Compound & Symmetry & Case & Method & Result \\
\hline
C₂H₆Hg & #14 & [001]–[010] shear strain: +1.12% & r2SCAN+D3(BJ) & energy relative to the unstrained cell 0.023 meV/atom; shear stress 0.073 GPa \\
CoGe₂Pb₃Sc₃ & #189 & - & PET-OMat-S (machine-learned potential) & formation energy -0.22 eV/atom \\